Simulation summary

1. Cs2UO2Cl4 (C2/m), nitrogen at the oxygen position, 25% N-doped: r²SCAN total magnetic moment per cell 1 μ_B
2. wurtz-stannite MgCu2SiSe4, chlorine at the selenium position (site 1 of 3), 1 out of 16: r²SCAN total magnetic moment per cell 1 μ_B, maximum local spin moment 0.282 μ_B
3. chalcopyrite CdGeAs2 (I-42d), Cr substituting for Ge, 1 in 8: GGA-PBEsol total magnetic moment per cell 2 μ_B, maximum local spin moment 2.081 μ_B
4. Sn3Si3N8 (C2), aluminum at the silicon position (site 2 of 2), 1 out of 6: r²SCAN total magnetic moment per cell 0.999 μ_B, maximum local spin moment 0.126 μ_B
5. Hf4Cr2CN5 (P-3m1), neutral Hf-on-Cr antisite, 48-atom cell: HSE total magnetic moment per cell 19.99 μ_B, maximum local spin moment 2.905 μ_B
6. ScGeTaO6 (P42nm), titanium at the scandium position, 1 out of 4: GGA-PBEsol total magnetic moment per cell 0.996 μ_B, maximum local spin moment 0.423 μ_B
7. SrHOBr (P63mc), N substituting for O, 1 in 8: GGA-PBEsol total magnetic moment per cell 1 μ_B
8. MnO2 (Fd-3m), neutral manganese monovacancy, supercell of 24 atoms: GGA-PBEsol (remark: not the ground state) total magnetic moment per cell 17 μ_B, maximum local spin moment 2.481 μ_B
9. KZnP (P63/mmc), Ge substituting for P, 1 in 8: r²SCAN (remark: doubtful: the moment doesn't fit the electron count, so bands are partly filled on this k-mesh) total magnetic moment per cell 0.556 μ_B, maximum local spin moment 0.117 μ_B
10. BaMgTe2O7 (Ama2), Bi substituting for Te (4-fold site), 1 in 12: MS1 total magnetic moment per cell 1 μ_B, maximum local spin moment 0.159 μ_B
11. rock-salt YN, platinum at the yttrium position, 1 out of 16: r²SCAN (remark: doubtful) total magnetic moment per cell 1 μ_B, maximum local spin moment 0.568 μ_B
12. TaPO5 (P4/nmm), neutral P vacancy, 28-atom cell: r2SCAN+rVV10 total magnetic moment per cell 5 μ_B
13. SrB2MnO6 (R-3), neutral B vacancy, 40-atom cell: r²SCAN (remark: doubtful) total magnetic moment per cell 9 μ_B, maximum local spin moment 2.673 μ_B
14. KCuHfS3 (Cmcm), niobium at the hafnium position, 1 out of 6: GGA-PBEsol total magnetic moment per cell 1 μ_B, maximum local spin moment 0.554 μ_B
15. Ga2Te5 (I4/m), chromium at the tellurium position (4-fold site), 1 out of 20: GGA-PBEsol total magnetic moment per cell 4 μ_B, maximum local spin moment 3.389 μ_B
16. Fr2AgSbCl6 (Fm-3m), neutral hydrogen interstitial defect, supercell of 30 atoms: TM total magnetic moment per cell 1 μ_B